Computed values

Within r2SCAN, SnTe (space group No. 198) is found to have a bulk modulus B of 17 GPa. Experiment gives SnTe (NaCl type, Fm-3m) a bulk modulus of 42 GPa (mean cation polyhedral modulus, equals crystal's by symmetry).
ScCo<sub>4</sub>In (space group No. 216) was studied in r2SCAN, where its maximum local magnetic moment equals 1.86 Bohr magnetons, its magnetization equals 0.90 T, its magnitude of the spin polarisation P at the Fermi energy equals 60 % and its energy by which FM order is favored over the best competing order equals 52 meV per magnetic atom.